DFT results

## orthorhombic K₅H₄F in Immm, orthorhombic, (100) face, 5.9 Å thick film
DFT-LDA results
IP: 3.7 eV

## Cd3Zn5S4Se4 in P3m1
PBEsol0 results
calculated max. energy gap near E_F: 2.347 eV
calculated energy gap between occupied and unoccupied states: 2.347 eV

## monoclinic RbNbOBr₄ in C2, monoclinic, Ba_Rb, substitution level 1/4
rVV10 results
substitution energy: -1.9 eV

## Mg14NbGa in P-6m2, neutral O interstitial, 32-atom cell, from the pure elements
HSE06 hybrid DFT results
remark: doubtful: it includes the strain energy of another functional's geometry
defect formation energy: -4.3 eV

## Ru3Rh in Imm2, (100) surface, 8.1 Å film
r2SCAN meta-GGA results
E_vac − E_F: 4.4 eV

## orthorhombic WMoGe₂Si₂ in Amm2, orthorhombic, (010) face, 4.6 Å thick film
HISS results
calculated electronic band gap: 0.0 eV

## hexagonal Cr₄GeC₂As in P6̄m2, hexagonal, (112̄0) face, 4.4 Å thick film
DFT (PBEsol) results
E_vac − E_F: 4.4 eV

## tetragonal InGe in P4/mmm, tetragonal
HSE06 hybrid DFT results
N(E) within ~0.4 eV of E_F: 0.419 states/eV per atom